We ran LAK on r2SCAN geometries on a Ga atom (bonded to 4 O; 3.03 Å from the defect) at an O vacancy (charge 0; the missing O was bonded to 2 In and 1 Ga; nearest metals In at 1.9 Å, In at 1.9 Å, Ga at 3.0 Å, In at 3.1 Å and Ga at 3.5 Å) in InGaZnO₄ in the amorphous phase (remark: such values missed their lab check; a learned potential made the glass) and found that its NQCC C_Q for Ga-71 is 26.7 MHz.